As3Bi2GaIn4 (Imm2) by DFT-PBEsol -> DOS near EF (about ±0.2 eV) 0.468 states/eV per atom
VTe (Cmcm) by DFT-PBEsol -> maximum local spin moment 1.887 μ_B